First-principles data

BEEF-vdW predicts that CsKPdCl4 (No. 47) has a bulk modulus of 11 GPa.